Computed values

Al2Rh3Mg (P-3m1, #164) by r2SCAN meta-GGA → electrical resistivity of a square nanowire 8 nm wide at 300 K (r2SCAN) 18.6 micro-ohm cm
PbI2 (lead iodide) (Pmma, #51) by r2SCAN+rVV10 → static k value 16; vs observed: PbI2 (hexagonal, P-3m1): static permittivity 21
CsBrF (I4/mmm, #139), gap: HSE06, wavelength: 589, thickness: 500 by r2SCAN with independent particles and HSE06's gap, at long wavelengths → zero-frequency IPA refractive index n(0) 1.75, independent-particle birefringence Δn in the long-wavelength limit 0.549
CaBiI (P4/nmm) by rev-vdW-DF2 → theoretical density 6.45 g/cm^3, energy relative to the most stable decomposition products 38 meV atom⁻¹, total DOS at the Fermi energy 0.19 per eV per atom
AgNa2 (I4/mcm, #140) by r2SCAN meta-GGA → formation enthalpy 0.0 eV per atom
Tl3Hg (R-3m, #166) by r2SCAN+rVV10 → atomic volume 28 A^3/atom
CaLaO4B (Pnma, #62) by r2SCAN meta-GGA → formation enthalpy -3.3 eV per atom
Heusler FeCo2Si by r2SCAN meta-GGA → bulk modulus B0 227 GPa
Li3SbTe8 (I4/mmm, #139) by r2SCAN+rVV10 → calculated electronic band gap 0.0 eV
NbLi5O5 (C2/m, #12) by HSE06 hybrid DFT → calculated electronic band gap 4.6 eV
NbTl3S4 (I-43m, #217) by r2SCAN+rVV10 → formation enthalpy -0.8 eV per atom
LiNa5B2P4 (P-1, #2) by GW (G0W0@r2SCAN) → calculated electronic band gap 3.3 eV
Sr3B2Se6 (Pnnm, #58) by r2SCAN+rVV10 → formation enthalpy -1.3 eV per atom
CsRb2TaO8 (I-42m, #121) by r2SCAN meta-GGA → high-frequency dielectric constant 2.67, minimum optical phonon frequency at q = 0 33 cm^-1, maximum phonon frequency ω_max at Γ (with NAC) 898 cm^-1
Cu4MgP2 (P42/mnm, #136) by r2SCAN meta-GGA → magnetic moment per atom 0.0 Bohr magnetons per atom
HgF2 (mercuric fluoride) (P42/mnm, #136) by r2SCAN meta-GGA → magnetic moment per atom 0.0 Bohr magnetons per atom
PtOs2 (R-3m, #166) by r2SCAN meta-GGA → theoretical density 22.07 g/cm^3, energy relative to the most stable decomposition products 9 meV atom⁻¹, cohesion energy 7.30 eV per atom, total DOS at the Fermi energy 0.91 per eV per atom
AlTaIr2 (I4/mmm, #139) by phonons alone in r2SCAN, at 300 K → electron MFP at 300 K from r²SCAN 11.6 nm
Bi2Sr2ICl (P21/m, #11) by rev-vdW-DF2 → magnetic moment per atom 0.0 Bohr magnetons per atom
BaCuGa3 (I4mm) by r2SCAN+rVV10, from the optical spectrum → Drude plasma frequency 5.57 eV
poyarkovite (Hg3OCl) by r2SCAN meta-GGA → high-frequency dielectric constant 6.52, minimum optical phonon frequency at q = 0 17 cm^-1, maximum phonon frequency ω_max at Γ (with NAC) 526 cm^-1, average frequency of the IR-active modes 38 cm^-1
PbTlHgPd9 (I4mm, #107) by r2SCAN meta-GGA → theoretical density 13.17 g/cm^3, energy relative to the most stable decomposition products 16 meV atom⁻¹, cohesion energy 3.75 eV per atom, total DOS at the Fermi energy 0.56 per eV per atom
AgZn2GaTe4 (P-42m) by r2SCAN+rVV10 → average electron effective mass 0.19 m_e
Bi2AgNaS4 (C2/m, #12) by PBEsol, at 300 K with vibrations → vibrationally corrected PBEsol equilibrium volume at 300 K 22.78 A^3/atom
Ca(N3)2 (calcium azide) (Fddd, #70) by r2SCAN+rVV10 → magnetic moment per atom 0.0 Bohr magnetons per atom
Ag2CaGeS4 (I222) by r2SCAN meta-GGA → electron density-of-states effective mass 0.294 m_e, electron effective mass in the lightest direction 0.20 m_e, electron effective mass in the heaviest direction 0.50 m_e, energy separation to the next conduction band at the CBM 1.16 eV, DOS effective mass md* for holes 0.50 m_e, hole effective mass in the lightest direction 0.298 m_e
NaMgAl(CN2)F4 (Pnma) by r2SCAN meta-GGA → magnetic moment per atom 0.0 Bohr magnetons per atom
V6ON (R-3), no spin by r2SCAN meta-GGA → formation enthalpy -0.9 eV per atom
Cd3Ca3H2 (P4mm, #99) by r2SCAN meta-GGA → magnetic moment per atom 0.0 Bohr magnetons per atom
Rb2PtSe2 (Immm) by r2SCAN meta-GGA → optical dielectric constant calculated with r2SCAN 5.42
PbCl2-type stannous chloride by rev-vdW-DF2 → magnetic moment per atom 0.0 Bohr magnetons per atom
Sn2Ba3S (Cmmm, #65) by r2SCAN meta-GGA → theoretical density 4.93 g/cm^3, cohesion energy 3.90 eV per atom, total DOS at the Fermi energy 0.469 per eV per atom